{"compound": "Ba₂ZrTiO₆", "space_group": "P4/mmm, no. 123", "system": "-1% uniaxial strain along [001]", "method": "rigid-ion Morse (force field)", "E(ε) − E(0) [meV atom⁻¹]": 1.124, "longitudinal stress in uniaxial tension (+) or compression (−) [GPa]": -2.636}
{"compound": "KCrAs₂O₇", "space_group": "C2, no. 5", "system": "-1.5% biaxial strain in the (001) plane", "method": "SevenNet-0 (machine-learned potential)", "remark": "doubtful: the cells may differ in a second way, such as a distortion that only some of them made, so their differences needn't come from the stated change", "E(ε) − E(0) [meV atom⁻¹]": 3.518, "direction-averaged in-plane stress σip (positive for tension) [GPa]": -0.411}
{"compound": "In₆AlP₄As₃", "space_group": "R3m, no. 160", "system": "-0.5% uniaxial strain along [0001]", "method": "DFT-LDA", "E(ε) − E(0) [meV atom⁻¹]": 0.214, "longitudinal stress in uniaxial tension (+) or compression (−) [GPa]": -0.542}
{"compound": "In₅PAs₄", "space_group": "R3m, no. 160", "system": "+1.12% shear strain between [11-20] and [1-100]", "method": "PET-OMAD-S (machine-learned potential)", "E(ε) − E(0) [meV atom⁻¹]": 0.337, "τ_shear [GPa]": 0.337}
{"compound": "rock-salt LiCl", "system": "+1% uniaxial strain along [111]", "method": "r2SCAN meta-GGA", "E(ε) − E(0) [meV atom⁻¹]": 0.123, "longitudinal stress in uniaxial tension (+) or compression (−) [GPa]": 0.645}
{"compound": "BiGaO3", "space_group": "C2/m", "system": "+0.8% uniaxial strain along [001]", "method": "PBE+D4", "E(ε) − E(0) [meV atom⁻¹]": 0.317, "longitudinal stress in uniaxial tension (+) or compression (−) [GPa]": 0.925}
{"compound": "Ge5Si3", "space_group": "P3m1", "system": "+1% uniaxial strain along [11-20], other dimensions held", "method": "PW91", "E(ε) − E(0) [meV atom⁻¹]": 1.013, "longitudinal stress in uniaxial tension (+) or compression (−) [GPa]": 1.437}
{"compound": "Ag₈Cu₇Al", "space_group": "P3m1, no. 156", "system": "+0.75% uniaxial strain along [11-20]", "method": "PET-OMat-S (machine-learned potential)", "E(ε) − E(0) [meV atom⁻¹]": 0.203, "longitudinal stress in uniaxial tension (+) or compression (−) [GPa]": 0.566}
{"compound": "Cd2SSe", "space_group": "P-4m2", "system": "+1.5% biaxial strain in the (001) plane", "method": "Stillinger-Weber (force field)", "E(ε) − E(0) [meV atom⁻¹]": 3.762, "direction-averaged in-plane stress σip (positive for tension) [GPa]": 1.500}
{"compound": "Ti4AlN3", "space_group": "P63/mmc", "system": "-1.2% uniaxial strain along [11-20]", "method": "DFT (PBE)", "E(ε) − E(0) [meV atom⁻¹]": 1.787, "longitudinal stress in uniaxial tension (+) or compression (−) [GPa]": -4.122}
{"compound": "rutile TiO₂", "space_group": "P4₂/mnm, no. 136", "system": "+1.5% biaxial strain in the (001) plane", "method": "DFT-LDA", "E(ε) − E(0) [meV atom⁻¹]": 5.306, "direction-averaged in-plane stress σip (positive for tension) [GPa]": 5.758}
{"compound": "MgZn₆O₇", "space_group": "R3m, no. 160", "system": "+3% biaxial strain in the (0001) plane, other dimensions held", "method": "SevenNet-0+D3(BJ) (machine-learned potential)", "E(ε) − E(0) [meV atom⁻¹]": 19.94, "direction-averaged in-plane stress σip (positive for tension) [GPa]": 8.300}
{"compound": "Ga₃AlAs₄", "space_group": "P4̄m2, no. 115", "system": "+2% biaxial strain in the (001) plane, other dimensions held", "method": "r²SCAN+D3(BJ)", "E(ε) − E(0) [meV atom⁻¹]": 9.338, "direction-averaged in-plane stress σip (positive for tension) [GPa]": 3.181}
{"compound": "L12 AuCu₃", "system": "+0.75% shear strain between [110] and [001]", "method": "PET-MAD-S 1.6 (machine-learned potential)", "E(ε) − E(0) [meV atom⁻¹]": 0.135, "τ_shear [GPa]": 0.465}
{"compound": "CdZrNi₂In", "space_group": "Cmmm, no. 65", "system": "+1% uniaxial strain along [001], other dimensions held", "method": "MACE-MPA-0 (machine-learned potential)", "remark": "doubtful: it relaxed to a cell whose proportions differ from the given one's by over 8%", "E(ε) − E(0) [meV atom⁻¹]": 0.673, "longitudinal stress in uniaxial tension (+) or compression (−) [GPa]": 1.211}
{"compound": "Sc₂GaN₃", "space_group": "P3̄m1, no. 164", "system": "-0.5% biaxial strain in the (0001) plane", "method": "DFT (PBEsol)", "E(ε) − E(0) [meV atom⁻¹]": 0.980, "direction-averaged in-plane stress σip (positive for tension) [GPa]": -2.565}